DFT results

We ran r2SCAN+rVV10 on Bi2Al4O9(010) [Pbam]/Sn2S3(101) [Pnma] and found that its work of separation W_sep is 0.10 J/m2, its smallest cross-interface atomic separation is 2.09 Å and its interface dipole is -1.50 eV.

We ran HSE06 + SOC on the Ge0.25Si0.75/Si heterojunction, strained to Ge0.25Si0.75 (110) and found that its E_c(Si) - E_c(Ge0.25Si0.75) is -0.135 eV, its E_v(Ge0.25Si0.75) - E_v(Si) is 0.152 eV, its calculated band gap of Ge0.25Si0.75 is 1.035 eV and its calculated band gap of Si is 1.052 eV. Experimentally, the interface of Si with Si0.75Ge0.25 has a conduction band offset of 0 eV (in size, film, strained, on unstrained Si (y = 0), error 60 meV, in situ x-ray photoemission) and a valence band offset of 180 meV (Si0.75Ge0.25's edge is the higher, film, strained, on unstrained Si (y = 0), error 60 meV, in situ x-ray photoemission).

When Fm-3m LaSe(100) on Pnma Ca2Sn(100) is calculated with r2SCAN+rVV10 (remark: this method failed a lab check: work of separation), the work of separation W_sep is 0.82 J/m2.

When a ZrSi contact on O-terminated diamond(110) is calculated with r2SCAN with HSE06 band edges (remark: this method failed its lab check), the electron barrier height is 2.40 eV and the hole barrier height is 2.90 eV.

When the crystalline Hf3WN4/a-Al2O3 interface, with 4.5 interfacial O atoms per nm² is calculated with DFT (r2SCAN) (remark: a learned potential made the glass; this method failed its lab check), the EWF is 4.339 eV.

We ran r2SCAN+rVV10 on SiSe2(110) [Ibam]/Sb2AsS2(20-1) [C2/m] and found that its work of separation W_sep is 0.22 J/m2, its smallest cross-interface atomic separation is 3.14 Å and its interface dipole is -0.02 eV.

When amorphous Hf0.6La0.4O1.54N0.17 on GaAs is calculated with DFT (r2SCAN) (remark: a learned potential made the glass; this method failed its lab check), the insulator mass density ρ is 7.912 g/cc and the relative permittivity of the insulating film at optical frequencies is 4.410.

We ran r2SCAN+rVV10 on NbIr3(111) [Pm-3m]/Ti3Al(0001) [P6_3/mmc] and found that its work of separation W_sep is 5.86 J/m2, its smallest cross-interface atomic separation is 2.58 Å and its contact potential difference (CPD) is 0.84 eV.

When ScF3(110) [Pm-3m]/InI(001) [Cmcm] is calculated with r2SCAN+rVV10, the work of separation W_sep is 0.41 J/m2, the smallest cross-interface atomic separation is 2.35 Å and the interface dipole is 1.69 eV.

When Pnma IrSi(010) on I-42d ZnSnP2(101) is calculated with r2SCAN+rVV10 with HSE06 band edges (remark: this method failed a lab check: a barrier's change between two metals on one substrate), the electron barrier height is 0.85 eV and the hole barrier height is 0.87 eV.

We ran DFT (r2SCAN) on untwinned (type-A) NiSi2(111)/Si(111) heterointerface with C atoms occupying Si sites (0.49·10¹⁴ at./cm²) (remark: another sort of site lies lower; an idealized interface; this method failed its lab check) and found that its energy of segregation from the silicon interior to the interface is -0.09 eV, its ΔE_seg (NiSi2 bulk → interface) is -2.49 eV and its ΔSBH for electrons (doped − undoped) is 0.01 eV.

We ran r2SCAN+rVV10 with HSE06 band edges on a Be(10-10) [P6_3/mmc]/ScBO3(10-14) [R-3c] stack (remark: this method failed a lab check: a barrier's change between two metals on one substrate) and found that its electron barrier height is 1.42 eV and its hole barrier height is 4.89 eV.

We ran r2SCAN+rVV10 on a Ba(110) coating on Ti-terminated aluminium diboride-type TiB2(0001) and found that its work of separation W_sep is 1.98 J/m2, its effective work of adhesion min(W_sep, 2γ_metal) is 0.80 J/m2, its contact angle (CA) is 0 degrees and its equilibrium interface separation d_eq is 2.99 Å.

We ran r2SCAN+rVV10 with HSE06 band edges on the PtSeS/PtSe2 vdW heterojunction (remark: this method failed a lab check: barrier for holes) and found that its E_v(PtSe2) - E_v(PtSeS) is 0.736 eV.

When a TiAl(101) coating on Al2O3(0001) (corundum type) is calculated with r2SCAN+rVV10 with HSE06 band edges, the electron barrier height is 4.37 eV.

When SrP(10-10) [P-62m]/Ge3N4(10-10) [P31c] is calculated with r2SCAN+rVV10 with HSE06 band edges, the E_v(SrP) - E_v(Ge3N4) is 2.52 eV and the E_c(SrP) - E_c(Ge3N4) is -0.17 eV.